Calculated properties

- Ga2O3 in the amorphous state, Ga atom (neighbours O at 1.93, 1.98, 2.02 and 2.03 Å; nearest metal Ga at 2.72 Å; 1.66 Å from the defect) with the most spin in its sphere at an O vacancy (charge +1; the missing O was bonded to 3 Ga; nearest metals Ga at 1.7 Å, Ga at 1.7 Å, Ga at 2.5 Å, Ga at 3.1 Å and Ga at 3.1 Å): HSE06 on r2SCAN geometries (remark: not checked against measurements; a learned potential made the glass; this method's Ga and In couplings were 30 to 70% too small in two measured radicals; the isotropic part lacks core polarization; this form is never the stable one in HSE06) ⁶⁹Ga isotropic hyperfine coupling constant 2157 MHz, ⁶⁹Ga hyperfine tensor eigenvalue closest to zero 2101 MHz, ⁶⁹Ga hyperfine coupling Ayy (intermediate-magnitude principal value) 2103 MHz, ⁶⁹Ga hyperfine coupling Azz (largest-magnitude principal value) 2268 MHz